DFT results

Within HSE06 hybrid DFT, KRb3Pd2H4 (Amm2, no. 38) (-2.4% axial strain in the [010] direction) is found to have a calculated Eg^dir of 1.895 eV, a ΔE vs. the undeformed cell of 1.356 meV per atom and a σ_uniaxial (tensile > 0) of -0.789 GPa.